Computed values

amorphous Al2O3 with 7.2 OH per nm², surface O atom (bonded to 2 Al; 4.9 Å below the adsorbate-free surface's top heavy atom) beside reacted ZrCp(NMe2)3 (turned into C11H24N3Zr (with H from the slab, on O)), coverage 0.45 per nm² by r2SCAN+rVV10 (remark: one small patch, and a learned potential made the glass; the surface is metastable, as it has a lower form; other products may be lower) → minimum O–Al bond length 1.70 angstrom, longest O–Al bond length 1.72 angstrom